RbHgAlF$_{6}$ in P312, No. 149
functional: DFT-HSE06
volume: 17.9 Å³ per atom

AgGePSe in R3m, No. 160
functional: DFT-HSE06
volume: 23.0 Å³ per atom

YLuV$_{2}$Se$_{8}$ in I$\bar{4}$, No. 82
functional: DFT-PBEsol
volume: 23.8 Å³ per atom

KTlPb$_{2}$Cl$_{6}$ in R3, No. 146, +3% biaxial strain in the (10-10) plane
functional: PET-MAD-S 1.6 (machine-learned potential)
volume: 34.3 Å³ per atom

AlGaNP in P1, No. 1
functional: rVV10
volume: 15.9 Å³ per atom

VTi$_{2}$SiC$_{4}$ in P3m1, No. 156
functional: TM
remark: doubtful: the cell isn't fully relaxed
volume: 11.9 Å³ per atom

PdAuAgCu in P4mm, No. 99
functional: optB88-vdW
volume: 15.7 Å³ per atom

PtAu in R$\bar{3}$m, No. 166
functional: EAM (force field)
volume: 17.1 Å³ per atom

Na2Au2Ba2TeSe3 in P1
functional: DFT-r2SCAN
volume: 31.5 Å³ per atom

IrNiSi$_{4}$ in R$\bar{3}$m, No. 166
functional: DFT (LDA)
volume: 13.9 Å³ per atom

Ge3Si6C in Cm, -3% uniaxial strain along [001]
functional: DFT-r2SCAN
volume: 18.4 Å³ per atom

Cu$_{2}$InGaSe$_{2}$Te$_{2}$ in C2, No. 5, -3% biaxial strain in the (001) plane
functional: PET-OMAD-S (machine-learned potential)
volume: 24.6 Å³ per atom